clean amorphous Al2O3, tetrakis(dimethylamido)hafnium adsorbed on a full inhibitor layer of (dimethylamino)trimethylsilane (bound by SiMe3(NMe2) → SiC4H12N* + CH3*; 0.9 per nm²), 1.11 nm² cell / rev-vdW-DF2//r2SCAN+rVV10 (remark: not checked against measurements; one patch of a glass that a learned potential made) / non-dissociative adsorption energy (negative if bound) -0.97 eV
amorphous SiO2 with 4.1 OH per nm², MoO2Cl2 adsorbed on a full inhibitor layer of pivalic acid (bound by tBuCOOH + OH* → C5H9O2* + H2O; 2.8 per nm²), 1.45 nm² cell / HSE06-D3(BJ)//r2SCAN+rVV10 (remark: not checked against measurements; one patch of a glass that a learned potential made; the slab has a lower form) / non-dissociative adsorption energy (negative if bound) -0.70 eV
bare ruthenium(0001), HfCl4 adsorbed on a full inhibitor layer of butanethiol (bound by BuSH → C4H9S* + ½ H2; 5.7 per nm²), less one molecule per cell,, 1.57 nm² cell / rev-vdW-DF2//r2SCAN+rVV10 (remark: not checked against measurements) / non-dissociative adsorption energy (negative if bound) -0.37 eV
bare Mo(110), diethylzinc adsorbed on a full inhibitor layer of (dimethylamino)trimethylsilane (bound by SiMe3(NMe2) → SiC5H14N* + ½ H2; 2.0 per nm²), 1.54 nm² cell / rev-vdW-DF2//r2SCAN+rVV10 (remark: not checked against measurements; the adsorbed precursor has a lower state, perhaps behind a barrier; the inhibitors move aside, over an unknown barrier) / non-dissociative adsorption energy (negative if bound) -0.92 eV
clean TiN(100), bis(cyclopentadienyl)dihydridomolybdenum adsorbed on a full inhibitor layer of butanethiol (bound by BuSH → C4H9S* + ½ H2; 5.6 per nm²), 1.78 nm² cell / rev-vdW-DF2//r2SCAN+rVV10 (remark: not checked against measurements; the reference layer relaxed to a lower form) / non-dissociative adsorption energy (negative if bound) -0.35 eV
bare rhodium(111), butanethiol adsorbed, 0.99 nm² cell / rev-vdW-DF2//r2SCAN+rVV10 (remark: this method missed its lab check on desorption; its electronic state is in doubt; r2SCAN+rVV10's magnetism here may be an artefact) / non-dissociative adsorption energy (negative if bound) -1.65 eV
non-crystalline Si3N4 with 4.3 surface NH2 and 4.3 surface NH per square nanometer, tricarbonyl(cycloheptatriene)molybdenum adsorbed on a full inhibitor layer of acetic acid (bound by AcOH + NH2* → C2H3O2* + NH3; 4.3 per nm²), less one molecule per cell,, 1.16 nm² cell / HSE06-D3(BJ)//r2SCAN+rVV10 (remark: not checked against measurements; one patch of a glass that a learned potential made; the slab has a lower form) / non-dissociative adsorption energy (negative if bound) -0.89 eV
a-HfO2 slab with 6.7 surface OH per nm², pivalic acid adsorbed, 1.19 nm² cell / rev-vdW-DF2//r2SCAN+rVV10 (remark: not checked against measurements; one patch of a glass that a learned potential made) / non-dissociative adsorption energy (negative if bound) -1.35 eV
bare W(110), (cyclopentadienyl)tris(dimethylamido)hafnium adsorbed on a full inhibitor layer of acetic acid (bound by AcOH → C2H3O2* + ½ H2; 7.4 per nm²), less one molecule per cell,, 1.48 nm² cell / optB88-vdW//r2SCAN+rVV10 (remark: not checked against measurements) / non-dissociative adsorption energy (negative if bound) -0.67 eV
bare platinum(111), tricarbonyl(trimethylenemethane)ruthenium adsorbed on a full inhibitor layer of trimethoxy(propyl)silane (bound by Si(nPr)(OMe)3 → SiC6H15O3* + ½ H2; 1.8 per nm²), less one molecule per cell,, 1.67 nm² cell / optB88-vdW//r2SCAN+rVV10 (remark: not checked against measurements) / non-dissociative adsorption energy (negative if bound) -3.29 eV
a-TiO2 slab with 4.1 surface OH per nm², H2O adsorbed on a full inhibitor layer of 3-hexyne (bound by hexyne + H* → C6H11*; 2.7 per nm²), 1.46 nm² cell / optB88-vdW//r2SCAN+rVV10 (remark: r2SCAN+rVV10 missed its lab check on layers' densities and losses; one patch of a glass that a learned potential made) / non-dissociative adsorption energy (negative if bound) -0.79 eV
bare Cu(111), benzaldehyde adsorbed, 0.88 nm² cell / optB88-vdW//r2SCAN+rVV10 (remark: not checked against measurements) / non-dissociative adsorption energy (negative if bound) -0.39 eV